First-principles data

Crystal & Space group & System & Theory & Remark & Result & observed \\
\hline
Mo$_2$SSe$_2$Te & Cm, monoclinic & 2D sheet, 3 layers & HISS & - & conduction-band effective mass 0.55 m_e & - \\
B-type Y$_2$O$_3$ & - & (001)-oriented surface, 22.5 Å film & HSE06 hybrid DFT & - & calculated E$_g$ 1.88 eV & bulk Y2O3 (Ia-3): band gap = 5.6 eV (approximate) \\
Sr2Ga3 & Cmcm & neutral Ga vacancy (site 2 of 3), 50-atom cell, Sr-rich & r2SCAN+SOC & doubtful: it includes the strain energy of another functional's geometry & defect formation energy 0.77 eV & - \\
Be2Si2P3As & C2 & Te substituting for As, 1 in 6 & PET-OMAD-S+D3(BJ) (machine-learned potential) & - & substitutional energy 0.58 eV & - \\
ordered W$_{0.25}$Mo$_{0.75}$ & P2/m, monoclinic & Mn$_{\mathrm{W}}$, 1 in 8 & r2SCAN meta-GGA & - & mean density of states in a window of roughly ±0.4 eV centred on E$_F$ 0.562 states/eV per atom; DOS spin polarization near E$_F$ 6.15 %; cell spin magnetic moment 3.291 Bohr magnetons; maximum local spin moment 3.482 Bohr magnetons & - \\
Cd3HgZnS5 & P1 & neutral Cd vacancy (site 3 of 3), 30-atom cell, from the pure elements & DFT (PBEsol) & - & defect formation energy 3.79 eV & - \\
Pb3SrO4 & Cmmm & - & r2SCAN meta-GGA & - & ΔE$_f$ -1.52 eV atom⁻¹ & - \\
perovskite YGaO3 & Pnma & (001) surface, 7.9 Å film & HSE06 hybrid DFT & - & calculated minimum direct energy gap 4.365 eV & - \\